Within hybrid DFT (HSE06), Rb2BiPaO6 (Fm-3m, no. 225) is found to have a theoretical band gap of 2.84 eV.